DFT results

amorphous In-Ga-Zn oxide (In:Ga:Zn = 2:3:1), O atom (bonded to 2 Ga and 1 Zn; 2.88 Å from the defect) at interstitial H (charge -1; as H on metal; nearest metals In at 1.8 Å, Zn at 1.9 Å, Ga at 2.3 Å, In at 2.6 Å and In at 3.5 Å)
functional: r²SCAN
remark: not checked against measurements; a learned potential made the glass; usually not the lowest form at this charge; includes a lasting rearrangement of the glass; without the cell's charged background, about 0.2 eV higher per unit of positive charge; with the core hole its sign may differ
initial-state O 1s binding energy relative to the average for oxygen in the defect-free film: 0.28 eV
defect-induced initial-state shift in the O 1s binding energy of the same atom: 0.18 eV

reaction of S(O)₂(OH)(OOH) with SiH₃(GeH₃) in water to give H₂SO₄ and GeH₂(OH)(SiH₃), undissociated molecules at 1 mol/L in pure water, no explicit solvent
functional: PBE0-D3(BJ)/SMD//B3LYP-D4
remark: checked against only a few measurements
change in Gibbs energy on reaction at 25 °C: -368.1 kJ/mol

AlN (aluminum nitride) (P6₃mc, no. 186), substitutional Y on the Al site at a mixed-type threading dislocation with b = a + c, Burgers vector 1/3⟨11-23⟩, line along [0001], glide plane (1-100), lowest core structure found, one defect per 10.0 Å of line
functional: r²SCAN
nearest-neighbor distance of Y at the dislocation core, charge state 0: 2.23 angstrom
Löwdin charge on Y at the dislocation core in charge state 0: 1.16 e
distance of the lowest-energy site from the dislocation core centre, charge state 0: 3.7 angstrom
excess Voronoi volume of its most stable site in the clean dislocation core, for charge state 0: 15.1 %

free-standing (001) slab of monoclinic (P21/c) ZrO₂ with 6 cation layers, 2×1 cell, bare, doped with 2 Lu for Zr and 1 O vacancy per 54 Å² cell, dopants in the outermost cation layer
functional: r²SCAN+rVV10
remark: not checked against measurements
layer-resolved mean bond-vector change on doping, cation layer 1 from the dopant side: 0.63 angstrom
layer-resolved mean bond-vector change on doping, cation layer 2 from the dopant side: 0.30 angstrom
layer-resolved mean bond-vector change on doping, cation layer 3 from the dopant side: 0.14 angstrom
layer-resolved mean bond-vector change on doping, cation layer 4 from the dopant side: 0.08 angstrom
layer-resolved mean bond-vector change on doping, cation layer 5 from the dopant side: 0.05 angstrom
layer-resolved mean bond-vector change on doping, cation layer 6 from the dopant side: 0.05 angstrom

lone Pd adatom at a step of Mo(110) whose edge runs along a close-packed row
functional: transition-state theory on PBEsol with r²SCAN+rVV10's prefactor
remark: the same calculation in r2SCAN+rVV10 missed its lab check on barriers; the prefactor is assumed, and may be tenfold off
rate constant k(25 °C) per path for descent of the step by the exchange mechanism: 2.7e-06 s⁻¹
rate constant k(100 °C) per path for descent of the step by the exchange mechanism: 0.0099 s⁻¹
rate constant k(250 °C) per path for descent of the step by the exchange mechanism: 110 s⁻¹
rate constant k(400 °C) per path for descent of the step by the exchange mechanism: 20000 s⁻¹

CH₃CH₂O(ad) on a Rh(111) slab preloaded with 1.9 acac ligands per nm², 1.57 nm² cell, acac: acetylacetonate
functional: optB88-vdW//rev-vdW-DF2
remark: the same calculation in rev-vdW-DF2 missed its lab check on clean surfaces
E_f [CH₄(g)/H₂O(g)/H₂(g) reference]: 1.18 eV

bare amorphous Al2O3, ligand transfer O* + NbCl5 → O-NbCl4* + Cl*, which hands Cl to a top Al atom (originally bonded to 3 O), 1.11 nm² cell
functional: HSE06-D3(BJ)//r²SCAN+rVV10
remark: not checked against measurements; a higher saddle may lie on the way; one patch of a glass that a learned potential made
ETS relative to the separated reactants: -2.19 eV
activation energy of the reverse reaction: 0.35 eV

initially bare Cu(111), then modified (added Br: 4.6 per nm²), recoil ejection of CuBr from the surface, kick along the outward normal to the group CuBr as a whole with ligands that it shared with its neighbours, which has 9 Cu-Cu and 2 Br-Cu bonds to the surface and whose Cu lies 2.02 Å below the highest atom, 0.66 nm² cell at 0 K, one trajectory after a recoil of 5.127 eV
functional: r²SCAN molecular dynamics
maximum atomic displacement in the slab as the CuBr clears the surface: 0.29 angstrom